Simulation summary

Q: What does MS-B86bl give for Ba₅Te₃SSe [Cm, #8] ([001]–[010] shear strain: +1.8%)?
A: The computed band gap Eg is 1.97 eV.